Simulation summary

When Na4SSe3 in No. 156 is calculated with HSE, the energy of mixing ΔE_mix (reference states: NaSe and NaS, both in space group P63/mmc) is 7.416 meV atom⁻¹.